DFT results

## WP4(001) surface (C2/c), 10.9 Å film
PET-MAD-S 1.6 (machine-learned potential) results
surface energy γ: 1.16 J/m2

## Sc3Ru2Cu(110) surface (P4/mmm), 6.8 Å film
HSE06 hybrid DFT results
remark: doubtful
electronic DOS in a window of about ±0.2 eV centered on the Fermi energy: 0.602 states/eV per atom

## SnPS3 (R-3), 2D sheet, 3 layers
DFT-LDA results
VBM depth below vacuum: 5.91 eV

## Au2PdSn (I-4m2)
r2SCAN meta-GGA results
length of lattice vector a: 4.146 angstrom
c lattice constant: 8.311 angstrom

## Fe6CoPd5 (Immm), (001) surface, 5.6 Å film
PBEsol+DMFT results
largest long-lived d-shell local moment in the paramagnetic state: 2.841 Bohr magnetons
largest instantaneous d-shell magnetic moment: 2.961 Bohr magnetons

## Ca2Pt4CuGe3 (P-4m2), neutral Pt vacancy (site 2 of 3), 30-atom cell, from the pure elements
PET-OMat-S (machine-learned potential) results
E_f: 1.27 eV

## Zn5STe4(100) surface (Imm2), 6.3 Å film
r2SCAN meta-GGA results
electron affinity χ: 3.54 eV

## MoIr(110) surface (P4/mmm), 3.9 Å film
SCAN+rVV10 results
surface energy γ: 3.64 J/m2